Calculated properties

r2SCAN+rVV10 with HSE06 band edges predicts that InSb (110) [F-43m] on top of AlGaAs₂ (112) [P-4m2] [zincblende (110)] has a valence offset (film less substrate) of 0.59 eV and a conduction offset (film less substrate) of -1.07 eV. DFT (r2SCAN) predicts that the Pd/ZnO (000-1) metal-semiconductor junction has an interface energy of 1.38 J/m².